Simulation summary

AgCoO2 (R-3m) (at the lattice parameters of NaCoO2) was studied in PBEsol, where its average nearest-neighbor distance ⟨d_NN⟩ equals 2.010 Å and its average distance from the Ag site to its 6 nearest neighbors equals 2.361 Å.
3R-CuCrO2 (at the lattice parameters of PdCrO2) was studied in PBE, where its average nearest-neighbor distance ⟨d_NN⟩ equals 1.969 Å and its average distance from the Cu site to its 2 nearest neighbors equals 1.952 Å.
ZrAu (Pm-3m) (at the lattice parameters of TiAu) was studied in PBEsol, where its average nearest-neighbor distance ⟨d_NN⟩ equals 2.796 Å and its average distance from the Zr site to its 8 nearest neighbors equals 2.796 Å.
Within PBE, MnWAl2 (P4/mmm) (at the lattice parameters of MnFeAl2) is found to have an average nearest-neighbor distance ⟨d_NN⟩ of 2.531 Å and an average distance from the W site to its 8 nearest neighbors of 2.531 Å.
HfZrSe4 (C2/m) (+6.75% shear strain between [010] and [001]) was studied in PBE+D3(BJ), where its average nearest-neighbor distance ⟨d_NN⟩ equals 2.653 Å, its shortest bond length from Zr to its first coordination sphere equals 2.659 Å and its maximum distance from Zr to its first-shell neighbors equals 2.714 Å.
Within PBEsol, a sheet of SrBrI is found to have an average nearest-neighbor distance ⟨d_NN⟩ of 3.118 Å, a thickness t measured between outermost atomic centres of 3.343 Å, a cell length a of 4.618 Å and an average distance from the Sr site to its 6 nearest neighbors of 3.150 Å.
Within PBE, WMoO4 (P2_1/c) (at the lattice parameters of WVO4) is found to have an average nearest-neighbor distance ⟨d_NN⟩ of 1.946 Å and an average distance from the Mo site to its 6 nearest neighbors of 2.025 Å.
Within PBEsol, kesterite Cu2NiSnS4 (-2.25% biaxial strain parallel to (001), zero out-of-plane strain) is found to have an average nearest-neighbor distance ⟨d_NN⟩ of 2.204 Å, a shortest bond length from Cu to its first coordination sphere of 2.221 Å and a maximum distance from Cu to its first-shell neighbors of 2.226 Å.